We ran HISS on a near-interface Ga vacancy, SiO2 on the polar faces of Al0.25Ga0.75N (0.8 Å into the Al0.25Ga0.75N from interface 1, the metal face, (0001), of Al0.25Ga0.75N against SiO2, at a site bonded to 3 N + 1 O) (remark: one site in one model; a metastable level in HSE06; includes a wider rearrangement of the stack; not converged with the cell's size; the same calculation in HSE06 missed its lab check) and found that its Fermi level position above the Al0.25Ga0.75N VBM where the stable charge state changes between 0 and -1 is 2.66 eV and its Fermi level position above the Al0.25Ga0.75N VBM where the stable charge state changes between -1 and -2 is 2.44 eV. When cyclo[CCCHCHCHCH]* → cyclo[CCCCHCHCH]* + H* on Rh(100) is calculated with harmonic transition-state theory on rev-vdW-DF2 (remark: this method missed its lab check on barriers), the lg(k_fwd/s⁻¹) at 200 °C is -1.6, the lg(k_fwd/s⁻¹) at 300 °C is 1.1, the lg(k_fwd/s⁻¹) at 400 °C is 2.9 and the log10 of the site-normalized backward rate constant in s⁻¹ at unit coverages, 300 °C is 9.5. When the complex formed by an Al-site vacancy and a S substitutional on N (V_Al–S_N) in AlN (charge +1, spin 3/2, about Cs symmetry, nucleus: Al with 4 N at 1.88 to 1.90 Å, 1.9 Å from the atom with the most spin, mean of 2 alike) is calculated with DD-PBE0 on HSE06 geometries (remark: the ground state is unsure; the isotropic part lacks core polarization), the isotropic hyperfine parameter a for ²⁷Al is -8.33 MHz and the b(²⁷Al) = (A∥ − A_iso)/2 is 0.39 MHz. When the vapor-phase ligand metathesis of MoOCl3 with Zn(C2H5)2 giving MoO(C2H5)Cl2 and Zn(C2H5)Cl is calculated with ωB97M-V//ωB97X-D3(BJ) (remark: not checked against measurements), the ΔrH(298 K) is -88.0 kJ/mol, the free enthalpy of reaction ΔrG at 100 °C and 1 bar is -84.8 kJ/mol, the free enthalpy of reaction ΔrG at 200 °C and 1 bar is -84.3 kJ/mol, the free enthalpy of reaction ΔrG at 300 °C and 1 bar is -84.0 kJ/mol and the free enthalpy of reaction ΔrG at 400 °C and 1 bar is -83.7 kJ/mol. When the gas-phase silylation reaction MoF5 + SiH2Cl2 → Mo(SiHCl2)F4 + HF is calculated with transition-state theory with Eckart tunneling on ωB97M-V//ωB97X-D3(BJ) (remark: not checked against measurements), the log₁₀[k∞(100 °C)/(cm³ molec⁻¹ s⁻¹)] is -36.2, the log₁₀[k∞(200 °C)/(cm³ molec⁻¹ s⁻¹)] is -31.7, the log₁₀[k∞(300 °C)/(cm³ molec⁻¹ s⁻¹)] is -28.7 and the log₁₀[k∞(400 °C)/(cm³ molec⁻¹ s⁻¹)] is -26.6. When SiH3SiH2SiH2 adsorbed on (112)-oriented, Si-terminated tetragonal WSi2 after prior adsorption of 14.5 F atoms/nm² (1.24 nm² cell) is calculated with r²SCAN+rVV10//rev-vdW-DF2 (remark: the same calculation in rev-vdW-DF2 missed its lab check on clean surfaces; the surface itself rearranges; the layer rearranges into a higher form than its reference, and a lower one may exist; the layer has a lower arrangement that the search missed; may include a further rebuilding of the surface), the E_f (vs. SiH4(g), H2(g)) is -0.34 eV and the ΔΔE_ads vs. clean surface (positive = weaker binding) is 0.77 eV. We ran ωB97M-V//ωB97X-D3(BJ) on the gas-phase oxidative addition MoBr4 + CH3CH2I → Mo(C2H5)Br4I (remark: this method missed its lab check on transition metals' reaction enthalpies) and found that its ΔrH(298 K) is 148.8 kJ/mol, its free enthalpy of reaction ΔrG at 100 °C and 1 bar is 221.0 kJ/mol, its free enthalpy of reaction ΔrG at 200 °C and 1 bar is 239.6 kJ/mol, its free enthalpy of reaction ΔrG at 300 °C and 1 bar is 257.9 kJ/mol and its free enthalpy of reaction ΔrG at 400 °C and 1 bar is 275.8 kJ/mol. When a Si atom (in a molecule with no bond to the surface; bonded to O and 3 C) of intact adsorbed SiMe3(OMe) on Si(100)-(2×1), with one OH and one H on each dimer, and every OH on the same side of the row (coverage 0.85 per nm²) is calculated with r²SCAN ΔSCF on r²SCAN+rVV10 geometries (remark: not checked against measurements; the surface is metastable, as it has a lower form), the core-level Si 2p3/2 binding-energy shift (relative to Si bonded to O and 3 C in gaseous SiMe3(OMe)) is -0.10 eV, the initial-state part of the Si 2p3/2 shift (relative to Si bonded to O and 3 C in gaseous SiMe3(OMe)) is 0.96 eV and the final-state (screening) part of the Si 2p3/2 shift (relative to Si bonded to O and 3 C in gaseous SiMe3(OMe)) is -1.06 eV.